Cs3KRb2Te6 (Imm2, #44) by hybrid DFT (HSE06) => theoretical band gap E_g 1.43 eV